Simulation summary

| Compound | Space group | Case | Functional | Result | expt. |
|---|---|---|---|---|---|
| MoO(PO4) | P4/n | - | r²SCAN+U | elastic shear modulus 47 GPa; elastic modulus (E) 109 GPa | - |
| beta-B2O3 | Cmc21 | (110) surface | r2SCAN | specific surface energy 0.63 J/m^2 | B2O3 (phase not stated): mean surface energy = 0.096 J/m² (solid) |
| Bi2CoSnO6 | R3 | - | r²SCAN+U+rVV10 | E_f -1.51 eV per atom | - |
| Sr7Nb5O18 | P21/c | double counting: following, bands: pbesol, kelvin: 600 | PBEsol+DMFT at 600 K, paramagnetic | gap in the paramagnetic DMFT spectral function 0.0 eV; DFT+DMFT mass enhancement factor 1.31; DMFT Sommerfeld coefficient per mole of formula units 21.8 mJ/(mol K²); max. long-lived local moment m_z (DMFT, PM phase) 0.31 μB; largest instantaneous local magnetic moment along one axis from DMFT 1.48 μB | - |
| ordered FeGe0.25Si0.75 | R3 | - | r2SCAN | average volume per atom 11.4 A^3/atom | - |
| Y4MnFe2GaO12 | P21/c | - | r2SCAN | magnetization M 0.00 μB/atom | - |
| Li6BeV3O3H6F23 | R3 | - | HSE06 | calculated minimum direct energy gap 5.62 eV; calculated density 1.28 g/cm3; E_hull (compound itself excluded from the hull) 37 meV per atom | - |
| AgInZrTe4 | Pm | NSP calculation | r²SCAN+rVV10 | E_f -0.59 eV per atom | - |
| NiMnPtO5 | Cc | - | r²SCAN+U | E_f -1.23 eV per atom | - |
| TiMo6Mn | R-3m | (10-10) surface | PBEsol | specific surface energy 3.18 J/m^2 | - |
| Gd2IrO5 | P4/ncc | - | r²SCAN+rVV10 | E_f -2.72 eV per atom | - |
| Ag2SnTe3 | C2/m | - | r²SCAN+rVV10 | calculated density 7.58 g/cm3; E_hull (compound itself excluded from the hull) 24 meV per atom; atomization energy per atom 3.02 eV per atom; DOS at E_F 0.54 per eV per atom | - |